Computed values

PBEsol run on Ca-Cu-Cd compound CaCu9Cd2 (P4/mbm, tetragonal), (100) face, film thickness 8.3 Å finished: calculated band gap = 0.00 eV
PET-OMat-S (machine-learned potential) run on TaNb2CN2 (P3m1), neutral Nb vacancy (site 1 of 4), 48-atom cell, from the pure elements finished: formation energy = 3.21 eV
SG4 run on La-Pt-Cu compound La3PtCu (C2/m, monoclinic), (010) face, film thickness 8.1 Å (remark: doubtful: it includes the strain energy of another functional's geometry) finished: surface energy = 1.10 J/m2
HSE06 run on Ba4Ti3O10 (Fmm2), As substituting for O (site 3 of 4), 1 in 20 finished: calculated widest gap near the Fermi level = 1.140 eV, calculated gap between filled and empty levels = 0.000 eV
r2SCAN run on HfNi2Si2 (hafnium nickel silicide) (I4/mmm, tetragonal), Cd_Hf center, 1 out of 5 finished: density of states within about 0.4 eV of the Fermi level = 0.494 states/eV per atom
r2SCAN run on La2AgF8 (lanthanum silver fluoride) (C2/m, monoclinic), (010) face, film thickness 5.6 Å finished: work function = 5.87 eV
r²SCAN+SOC run on ZrV3C4 (zirconium vanadium carbide) (R-3m, rhombohedral), (11-20) face, film thickness 7.5 Å finished: work function = 3.72 eV
AM05 run on In4P2AsSb (Pm), neutral P vacancy (site 4 of 4), 32-atom cell (remark: doubtful) finished: net spin moment of the cell = 0.456 μB, largest spin moment on one atom = 0.095 μB
WC run on Ru-Sn compound RuSn2 (I4/mcm, tetragonal) finished: density of states within about 0.4 eV of the Fermi level = 0.667 states/eV per atom
PBEsol run on Ba-Sr-Ca compound BaSr8Ca4 (I4/m, tetragonal) finished: elastic constant C33 = 16.86 GPa, elastic constant C44 = 12.03 GPa, Poisson's ratio (Hill average) = 0.293, longitudinal speed of sound in a polycrystal = 2.912 km/s, transverse speed of sound in a polycrystal = 1.575 km/s, elastic Debye temperature = 143.2 K
r2SCAN run on LaYNi2O5 (lanthanum yttrium nickel oxide) (Pm, monoclinic) finished: shear modulus (Hill average) = 61.85 GPa, Young's modulus (Hill average) = 163.5 GPa, energy of mixing from La2Ni2O5 and Y2Ni2O5 in the P42/m structure = 12.67 meV/atom, Poisson's ratio (Hill average) = 0.322, longitudinal speed of sound in a polycrystal = 6.069 km/s, transverse speed of sound in a polycrystal = 3.112 km/s
r2SCAN run on V-Al compound V5Al (Cmmm, orthorhombic) finished: formation energy = -0.13 eV/atom
HSE06 run on Ta-Ir-Al compound TaIrAl (P-62m, hexagonal), (10-10) face, film thickness 12.8 Å finished: work function = 4.53 eV
SevenNet-l3i5 (machine-learned potential) run on Fe-Al compound Fe8Al3 (R-3m, rhombohedral) finished: bulk modulus = 147 GPa
PBEsol run on Hf-Cu-Sn compound HfCuSn (P31m, trigonal), Li_Cu center, 1 out of 9 finished: density of states within about 0.4 eV of the Fermi level = 0.448 states/eV per atom
r2SCAN run on Mg-Ti-Rh compound Mg3TiRh4 (R-3m, rhombohedral), neutral V_Mg center (next to 6 Mg and 8 Rh), 32-atom cell, μi = μi(pure element) finished: formation energy = 3.39 eV